Calculated properties

Within MACE-MPA-0 (machine-learned potential), SrTiF₆ (R3̄m) (remark: without LO-TO splitting) is found to have a highest zone-center phonon frequency of 602 cm-1.